DFT results

r2SCAN+rVV10 run on bare amorphous Al2O3, etch step *Al + *OH + HBr(g) → *Al-Br + H2O(g) (HBr turning OH into H2O; once the site has reacted with 1 HBr), at a site with one Al that starts bonded to O at 1.78, O at 1.78, O at 1.86, O at 1.89 and O at 1.90 Å, 1.11 nm² cell (remark: one patch of a glass that a learned potential made) finished: highest occupied level of the slab (after the step, with any gaseous product gone, relative to vacuum) = -7.36 eV, lowest unoccupied level of the slab (after the step, with any gaseous product gone, relative to vacuum) = -3.29 eV, change in the cell's outward dipole (after the step, with any gaseous product gone, from the surface before the step) = -0.11 e Å
r2SCAN+rVV10 run on amorphous SiO₂ with a surface concentration of 1.4 free –OH sites/nm², etch step (*O)SiF3 + HCl(g) → *OH + SiClF3(g) (HCl breaking the last Si-O back bond; once the site has reacted with 2 HF), initial d(Si-F) = 1.56, 1.57, 1.58 Å and d(Si-O) = 1.59 Å at the reacting Si, 1.59 Å bond broken, cell area 1.45 nm² (remark: one patch of a glass that a learned potential made; one site of one small amorphous model; the surface is metastable, as it has a lower form) finished: highest occupied level of the slab (before the step, relative to vacuum) = -8.31 eV, lowest unoccupied level of the slab (before the step, relative to vacuum) = -2.38 eV, highest occupied level of the slab (after the step, with any gaseous product gone, relative to vacuum) = -8.30 eV, lowest unoccupied level of the slab (after the step, with any gaseous product gone, relative to vacuum) = -2.33 eV
r2SCAN+rVV10 run on 4H-SiC(0001̄) surface with each topmost C atom terminated by one H atom, etch step (*Si)3CH + H2O(g) → (*Si)2CH2 + *Si(OH) (H2O breaking the C-Si back bond), A_cell = 0.98 nm² (remark: on the hexagonally stacked one of this polytype's two terraces) finished: highest occupied level of the slab (before the step, relative to vacuum) = -4.09 eV, lowest unoccupied level of the slab (before the step, relative to vacuum) = -1.16 eV
r2SCAN+rVV10 run on otherwise hydrogen-terminated Si(001)-2×1 surface, reaction Ga(CH3)2* + H* → GaCH3* + CH4(g) (elimination from an adsorbed fragment; the group's CH3 leaves with the other site's H, and its Ga atom bonds to that site) at neighbouring atoms of two dimers in one row (Si-Ga(CH3)2 and Si-H), A_cell = 2.36 nm² (remark: its k-points omit Γ, so the gap may be too wide) finished: highest occupied level of the slab (before the step, relative to vacuum) = -5.24 eV, lowest unoccupied level of the slab (before the step, relative to vacuum) = -3.26 eV, highest occupied level of the slab (after the step, with any gaseous product gone, relative to vacuum) = -5.24 eV